Calculated properties

compound  symmetry  system  method  result
Sr3Mg2Al4  C2/m  -  r2SCAN meta-GGA  density of states within about 0.2 eV of the Fermi energy 0.515 states/eV per atom
La5 Sc1 Zn4  -  film, in (110) orientation,, ca. 8 Å thick, outermost zinc exchanged for cadmium  HSE06 hybrid DFT  calculated bandgap 0.0 eV